Computed values

With HSE06 + one-dimensional multiphonon theory, we obtain for a native N interstitial in GaN (spin-polarized, total moment 1 μB at charge state 0 and 0 μB at charge state -1) (remark: other routes probably dominate; such values missed their lab check badly, and real capture can be far faster) a direct multiphonon capture cross-section at 450 K (hole capture at charge -1) of 2.2e-23 cm², a direct multiphonon capture coefficient at 300 K (hole capture at charge -1) of 2.4e-17 cm³/s and an activation energy of the capture cross-section near 300 K (hole capture at charge -1) of 0.11 eV.